Q: What does LDA give for tetragonal Ba2O6PTa (P4/mmm, No. 123)?
A: The c33 is 190.2 GPa, the c44 is 96.13 GPa, the Poisson's ratio ν_H in the Hill approximation is 0.247, the longitudinal sound speed in the polycrystalline material is 6.184 km s⁻¹, the transverse elastic wave velocity in the polycrystal is 3.583 km s⁻¹ and the Θ_D (elastic) is 502.7 K.

Q: What does LAK give for monoclinic AgAuBi2K4 (C2/m, No. 12) (+1% biaxial strain in the (100) plane, other dimensions held)?
A: The hole effective mass (harmonic mean over directions) is 1.205 m0.

Q: What does PBEsol give for ZrNi2 (Fd-3m) (at 6 GPa)?
A: The average DOS within approximately ±0.2 eV of the Fermi level is 1.014 states/eV per atom.

Task: estimate the mBJ result for PdTe2 (Pa-3) (at 4 GPa).
Answer: calculated VBM–CBM gap 0.00 eV
Experimentally, PdTe2 (C6, P-3m1) at ambient pressure has a band gap of 0 eV (a metal, no gap).